Simulation summary

We ran r²SCAN-D4/SMD//B3LYP-D4 on the aqueous-phase hydrolysis of the Ge-Si linkage by water in the Ge(SiH₃)(OH)₂-SiH₃ cluster representing SiGe (2 further explicit waters, in pure water, a second alternative to the lowest path found, direct path with no adduct) (remark: this method missed its lab check; ωB97M-V's barriers for Ge and SiGe are far above those from measured etch rates) and found that its Δ‡G at 25 °C (greatest increase from the reactants or any preceding local minimum) is 153.2 kJ/mol.